Computed values

compound	symmetry	system	functional	remark	result
amorphous ternary oxide containing indium and zinc in a mole ratio of 1 to 2	-	In atom (bonded to 6 O; 3.95 Å from the defect) at interstitial H (charge -1; as H on metal; nearest metals Zn at 1.8 Å, In at 1.9 Å, In at 2.3 Å, Zn at 2.8 Å and Zn at 3.2 Å)	r2SCAN	not checked against measurements; a learned potential made the glass; usually not the lowest form at this charge; includes a lasting rearrangement of the glass; without the cell's charged background, about 0.2 eV higher per unit of positive charge; with the core hole its sign may differ	ΔE_B(In 1s, initial state) with respect to the pristine-film In average 0.07 eV; initial-state ΔBE(In 1s) vs. the same atom without the defect -0.16 eV
amorphous SiO2 surface with Si-CH3 species at an areal density of 4.1 nm⁻²	-	F atom (bonded to Si of the surface) of adsorbed atomic F, 0.69 nm⁻² coverage	r²SCAN on r²SCAN+rVV10 geometries	one small patch, and a learned potential made the glass; at best metastable, as a reacted form is lower	ground-state q_Bader(F) -0.83 e; Bader charge on F in the core-hole state, including the charge of the hole -0.01 e; number of electrons gained by the adsorbate on core-hole formation from Bader analysis, which overestimates the charge transfer 0.18
β-Si3N4(10-10) with 4.5 NH2 and 4.5 NH per nm², after adsorbing 3.0 HCl per nm²	-	1.32 nm² cell	RPBE//r²SCAN+rVV10	-	ΔE_vac vs. the unmodified surface (referenced to the potential deep in the slab) 1.45 eV
zinc-blende GaP	F-43m	N on P's site next to a vacancy of Ga, in its lowest form at each charge	HSE06	not checked against measurements	ε(-2/-3) − E_VBM at ΔV/V = -1.5% (hydrostatic) 1.066 eV; ε(-2/-3) − E_VBM at ΔV/V = +1.5% (hydrostatic) 1.087 eV; ε(-2/-3) − E_VBM at +2% (001) biaxial strain, lowest-energy orientation 0.996 eV; (-2/-3) charge transition level above the VBM at -1% strain under uniaxial stress along [110], most favorable defect orientation 1.048 eV; (-2/-3) charge transition level above the VBM at +1% strain under uniaxial stress along [110], most favorable defect orientation 1.060 eV